DFT results

TaZrCrO6 (space group P42nm, No. 102), at 300 kelvin / r2SCAN+U / a-axis lattice thermal conductivity of a single 100 nm grain: 5.6 W/(m K) / intragrain lattice thermal conductivity along b for a grain size of 100 nm: 5.6 W/(m K) / c-axis κ_ph within one 100 nm crystallite: 5.1 W/(m K)
Nb2Cu3O8 (space group P-1, No. 2), at 300 kelvin / r²SCAN / a-axis lattice thermal conductivity of a single 100 nm grain: 3.1 W/(m K) / intragrain lattice thermal conductivity along b for a grain size of 100 nm: 2.4 W/(m K) / c-axis κ_ph within one 100 nm crystallite: 3.4 W/(m K)